## Sn_Si in MoSi₂(112) (tetragonal phase, Si termination, depth 2.5 Å)
RPBE on rescaled rev-vdW-DF2 geometries results
remark: the same calculation in rev-vdW-DF2 missed its lab check on pure metals
substitution energy referenced to solid α-Sn and solid Si: 2.30 eV
segregation energy ΔE_seg referenced to a like site 4.4 Å beneath the surface (negative values favour this site): 0.33 eV

## single Ge_Si defect 5.3 Å beneath the Si-terminated ZrSi₂(021) surface, axes c < a < b
rev-vdW-DF2 results
remark: this method missed its lab check on pure metals
substitutional formation energy E_form (Ge supplied by solid germanium, Si removed to solid silicon): 0.08 eV

## W substituting for one Si atom in the top layer of the Ni/Si-terminated NiSi(010) surface, b < a < c setting
rev-vdW-DF2 results
remark: this method missed its lab check on pure metals
substitutional formation energy E_form (W supplied by solid tungsten, Si removed to solid silicon): 2.89 eV
segregation energy ΔE_seg referenced to a like site 5.0 Å beneath the surface (negative values favour this site): -0.35 eV

## single Pd-for-Sc substitution 4.9 Å under the mixed Al–Sc termination of Al₃Sc(111)
rev-vdW-DF2 results
remark: this method missed its lab check on pure metals
substitutional formation energy E_form (Pd supplied by solid palladium, Sc removed to solid scandium): 1.25 eV

## Si-on-Pt antisite defect 4.0 Å under the Si-terminated (011) face of PtSi, b < a < c setting
r2SCAN+rVV10 on rescaled rev-vdW-DF2 geometries results
remark: the same calculation in rev-vdW-DF2 missed its lab check on pure metals
substitutional formation energy E_form (Si supplied by solid silicon, Pt removed to solid platinum): 3.11 eV

## As in place of one N atom 4.8 Å below the N-terminated ε-TaN(10-11) surface
BEEF-vdW on rescaled rev-vdW-DF2 geometries results
remark: the same calculation in rev-vdW-DF2 missed its lab check on pure metals
substitution energy (As taken from gaseous AsH3 minus 3/2 H2, N returned to gaseous NH3 minus 3/2 H2): 4.47 eV

## O in place of one Si atom 0.4 Å below the Sc-terminated ScSi(010) surface, axes c < a < b, O relaxes off the site
rev-vdW-DF2 results
remark: this method missed its lab check on pure metals; metastable, as a structure with a displaced host atom lies lower
E_f(O_Si) referenced to H₂O(g) − H₂(g) and solid Si: -0.52 eV
segregation energy ΔE_seg referenced to a like site 5.4 Å beneath the surface (negative values favour this site): -0.59 eV

## As in place of one Ir atom in the top plane of the Ir(100) surface, As relaxes off the site
rev-vdW-DF2 results
remark: this method missed its lab check on pure metals; the real surface reconstructs, unlike this one
substitutional incorporation energy (As source: gaseous AsH₃ minus 3/2 H₂, Ir sink: crystalline Ir): -2.33 eV
segregation energy ΔE_seg referenced to a like site 3.8 Å beneath the surface (negative values favour this site): -3.08 eV

## single O_Al defect 1.1 Å beneath the Al-terminated Al₃Ta(110) surface, O shifts off the site during geometry optimization
r2SCAN+rVV10 on rescaled rev-vdW-DF2 geometries results
remark: the same calculation in rev-vdW-DF2 missed its lab check on pure metals; metastable, as a structure with a displaced host atom lies lower
E_f(O_Al) referenced to H₂O(g) − H₂(g) and solid Al: 1.17 eV
segregation energy ΔE_seg referenced to a like site 4.0 Å beneath the surface (negative values favour this site): -1.13 eV

## P in place of one Pd atom 3.9 Å below the Pd(100) surface
BEEF-vdW on rescaled rev-vdW-DF2 geometries results
remark: the same calculation in rev-vdW-DF2 missed its lab check on pure metals
substitutional incorporation energy (P source: gaseous PH₃ minus 3/2 H₂, Pd sink: crystalline Pd): -1.05 eV

## Cl in place of one Si atom 0.3 Å below the Si-terminated C49-TiSi2(021) surface, axes a < c < b, Cl relaxes off the site
RPBE on rescaled rev-vdW-DF2 geometries results
remark: the same calculation in rev-vdW-DF2 missed its lab check on pure metals; the real surface would probably be partly covered by its own adatoms
substitutional formation energy E_f (μ_Cl from gaseous HCl minus 1/2 H₂, μ_Si from bulk solid Si): -0.55 eV
segregation energy ΔE_seg referenced to a like site 5.1 Å beneath the surface (negative values favour this site): -3.74 eV

## substitutional Br at the Si site 4.2 Å below the Si-terminated (011) surface of MnP-type RhSi, b < a < c setting
RPBE on rescaled rev-vdW-DF2 geometries results
remark: the same calculation in rev-vdW-DF2 missed its lab check on pure metals; a whole plane shifted sideways, so it may depend on the slab's size
substitutional formation energy E_f (μ_Br from gaseous HBr minus 1/2 H₂, μ_Si from bulk solid Si): 3.80 eV

## Ge in place of one Si atom 0.4 Å below the Si-terminated TaSi2(10-12) surface
rev-vdW-DF2 results
remark: this method missed its lab check on pure metals
substitutional formation energy E_form (Ge supplied by solid germanium, Si removed to solid silicon): -0.19 eV
segregation energy ΔE_seg referenced to a like site 4.2 Å beneath the surface (negative values favour this site): -0.65 eV

## Pt at an W site in a-WN, arithmetic mean over sites
PBEsol on r2SCAN geometries results
remark: not checked against measurements; a learned potential made the glass
substitution energy with bulk Pt and bulk W as reference states: 1.60 eV

## Al in place of one Ru atom 3.0 Å below the Ru(10-10) surface
RPBE on rescaled rev-vdW-DF2 geometries results
remark: the same calculation in rev-vdW-DF2 missed its lab check on pure metals
substitutional formation energy E_form (Al supplied by solid aluminum, Ru removed to solid ruthenium): -0.64 eV
segregation energy ΔE_seg referenced to a like site 4.6 Å beneath the surface (negative values favour this site): 0.02 eV

## Si-terminated Mo₃Si(110) slab with one Cu atom substituted for Si in its uppermost atomic plane
RPBE on rescaled rev-vdW-DF2 geometries results
remark: the same calculation in rev-vdW-DF2 missed its lab check on pure metals
substitutional formation energy E_form (Cu supplied by solid copper, Si removed to solid silicon): 1.68 eV
segregation energy ΔE_seg referenced to a like site 3.2 Å beneath the surface (negative values favour this site): 0.26 eV

## Cu on Ta's site in amorphous Ta4N, mean over sites
r2SCAN meta-GGA results
remark: not checked against measurements; a learned potential made the glass
substitution energy with bulk Cu and bulk Ta as reference states: 1.04 eV

## single I-for-Ti substitution 3.8 Å under the mixed Si–Ti termination of Ti₅Si₃(0001)
r2SCAN+rVV10 on rescaled rev-vdW-DF2 geometries results
remark: the same calculation in rev-vdW-DF2 missed its lab check on pure metals; the slab may have a lower magnetic state
substitutional formation energy E_f (μ_I from gaseous HI minus 1/2 H₂, μ_Ti from bulk solid Ti): 5.96 eV

## Ag in place of one Al atom 2.3 Å below the Al-terminated θ-CuAl2(001) surface
BEEF-vdW on rescaled rev-vdW-DF2 geometries results
remark: the same calculation in rev-vdW-DF2 missed its lab check on pure metals
substitutional formation energy E_form (Ag supplied by solid silver, Al removed to solid aluminum): 0.54 eV
segregation energy ΔE_seg referenced to a like site 4.7 Å beneath the surface (negative values favour this site): 0.06 eV

## single Hf-for-Si substitution 0.6 Å under the mixed Co–Si termination of CoSi(100)
r2SCAN+rVV10 on rescaled rev-vdW-DF2 geometries results
remark: the same calculation in rev-vdW-DF2 missed its lab check on pure metals; the slab may have a lower magnetic state; the clean slab may be magnetic
substitutional formation energy E_form (Hf supplied by solid hafnium, Si removed to solid silicon): 0.32 eV

## single Sn_Si defect 1.5 Å beneath the Si-terminated IrSi(011) surface, b < a < c setting
rev-vdW-DF2 results
remark: this method missed its lab check on pure metals; metastable, as the impurity lies lower away from the site
substitution energy referenced to solid α-Sn and solid Si: 1.64 eV

## single Br_Si defect 4.1 Å beneath the Si-terminated NbSi₂(101̄2) surface
r2SCAN+rVV10 on rescaled rev-vdW-DF2 geometries results
remark: the same calculation in rev-vdW-DF2 missed its lab check on pure metals
substitutional formation energy E_f (μ_Br from gaseous HBr minus 1/2 H₂, μ_Si from bulk solid Si): 3.00 eV

## one Al solute atom at a top-plane substitutional site of the Mo(321) stepped surface
rev-vdW-DF2 results
remark: this method missed its lab check on pure metals
substitutional formation energy E_form (Al supplied by solid aluminum, Mo removed to solid molybdenum): -1.48 eV
segregation energy ΔE_seg referenced to a like site 4.0 Å beneath the surface (negative values favour this site): -1.00 eV

## single hydrogen atom substituted into the copper lattice 4.1 Å beneath the (111) face, H sits at the side of the vacancy, whose formation is included
RPBE on rescaled rev-vdW-DF2 geometries results
remark: the same calculation in rev-vdW-DF2 missed its lab check on pure metals
substitution energy (H taken from gaseous ½ H2, Cu returned to solid Cu): 1.29 eV